With r²SCAN, we obtain for cubic CaPd2Bi in #225 an interband ε2 (0.5 eV) of 28, an interband ε2 (0.75 eV) of 13, an interband ε2 (1 eV) of 11, an interband ε2 (1.25 eV) of 7.7, an interband ε2 (1.5 eV) of 8.3 and an interband ε2 (2 eV) of 26. Calculations on hexagonal MgAuAl in #189 with r²SCAN yield an interband ε2 (3 eV) of 9.1 and an interband ε2 (5 eV) of 3.7. Calculations on Zr5S2 in C2/c with r²SCAN yield an interband ε2 (0.5 eV) of 73, an interband ε2 (0.75 eV) of 48, an interband ε2 (1 eV) of 38, an interband ε2 (1.25 eV) of 34, an interband ε2 (1.5 eV) of 30 and an interband ε2 (2 eV) of 25. Calculations on PtAuSb in C2/m with r²SCAN yield an interband ε2 (0.5 eV) of 90, an interband ε2 (0.75 eV) of 69, an interband ε2 (1 eV) of 48, an interband ε2 (1.25 eV) of 41, an interband ε2 (1.5 eV) of 33 and an interband ε2 (2 eV) of 20. With r²SCAN, we obtain for La3Ni3Sn in P63/m an interband ε2 (3 eV) of 12 and an interband ε2 (5 eV) of 7.5. Calculations on Sr5MgGa4 in P4/mmm with r²SCAN yield an interband ε2 (3 eV) of 5.1 and an interband ε2 (5 eV) of 3.8. Calculations on monoclinic Ba2AgAu6Sn in #12 with r²SCAN yield an interband ε2 (0.5 eV) of 69, an interband ε2 (0.75 eV) of 45, an interband ε2 (1 eV) of 35, an interband ε2 (1.25 eV) of 30, an interband ε2 (1.5 eV) of 26 and an interband ε2 (2 eV) of 15. With r²SCAN, we obtain for hexagonal Mg5Pd in #189 an interband ε2 (3 eV) of 6.5 and an interband ε2 (5 eV) of 2.6. Calculations on ScZr3Pt2 in Pmc21 with r²SCAN yield an interband ε2 (3 eV) of 14 and an interband ε2 (5 eV) of 13. Calculations on orthorhombic Sc3CuC4 in #71 with r²SCAN yield an interband ε2 (3 eV) of 8.2 and an interband ε2 (5 eV) of 7.6. With r²SCAN, we obtain for tetragonal MnRh2Pt in #123 an interband ε2 (0.5 eV) of 186, an interband ε2 (0.75 eV) of 102, an interband ε2 (1 eV) of 69, an interband ε2 (1.25 eV) of 48, an interband ε2 (1.5 eV) of 37 and an interband ε2 (2 eV) of 26. Calculations on YReB4 in Pbam with r²SCAN yield an interband ε2 (3 eV) of 13 and an interband ε2 (5 eV) of 12. With r²SCAN, we obtain for orthorhombic Y5Sn2Si2 in #64 an interband ε2 (0.5 eV) of 29, an interband ε2 (0.75 eV) of 31, an interband ε2 (1 eV) of 28, an interband ε2 (1.25 eV) of 21, an interband ε2 (1.5 eV) of 18 and an interband ε2 (2 eV) of 13. Calculations on hexagonal SrPtGe in #187 with r²SCAN yield an interband ε2 (3 eV) of 5.0 and an interband ε2 (5 eV) of 5.2. With r²SCAN+rVV10, we obtain for tetragonal La2GaBi4 in #115 an interband ε2 (0.5 eV) of 36, an interband ε2 (0.75 eV) of 18, an interband ε2 (1 eV) of 19, an interband ε2 (1.25 eV) of 18, an interband ε2 (1.5 eV) of 21 and an interband ε2 (2 eV) of 21. Calculations on tetragonal BaRh2GaGe in #107 with r²SCAN yield an interband ε2 (3 eV) of 10 and an interband ε2 (5 eV) of 5.2. Calculations on trigonal Sr2AgIn6 in #164 with r²SCAN yield an interband ε2 (0.5 eV) of 101, an interband ε2 (0.75 eV) of 67, an interband ε2 (1 eV) of 47, an interband ε2 (1.25 eV) of 32, an interband ε2 (1.5 eV) of 23 and an interband ε2 (2 eV) of 13. Calculations on tetragonal Ti4CrCo3 in #123 with r²SCAN yield an interband ε2 (0.5 eV) of 63, an interband ε2 (0.75 eV) of 37, an interband ε2 (1 eV) of 17, an interband ε2 (1.25 eV) of 16, an interband ε2 (1.5 eV) of 18 and an interband ε2 (2 eV) of 21. Calculations on orthorhombic MgNiRh in #74 with r²SCAN yield an interband ε2 (3 eV) of 10 and an interband ε2 (5 eV) of 6.4. With r²SCAN, we obtain for rhombohedral Y8CP3Se4 in #166 an interband ε2 (0.5 eV) of 10, an interband ε2 (0.75 eV) of 4.2, an interband ε2 (1 eV) of 2.8, an interband ε2 (1.25 eV) of 1.8, an interband ε2 (1.5 eV) of 2.6 and an interband ε2 (2 eV) of 2.4. Calculations on ZrIrGe in Pnma with r²SCAN yield an interband ε2 (3 eV) of 16 and an interband ε2 (5 eV) of 12. Calculations on La2ZnGa7 in P-4m2 with r²SCAN yield an interband ε2 (0.5 eV) of 54, an interband ε2 (0.75 eV) of 58, an interband ε2 (1 eV) of 46, an interband ε2 (1.25 eV) of 40, an interband ε2 (1.5 eV) of 39 and an interband ε2 (2 eV) of 27. Calculations on BaAg3Ge in I4mm with r²SCAN yield an interband ε2 (3 eV) of 7.6 and an interband ε2 (5 eV) of 4.7. Calculations on orthorhombic Ta6Rh5Ir in #71 with r²SCAN yield an interband ε2 (3 eV) of 21 and an interband ε2 (5 eV) of 13.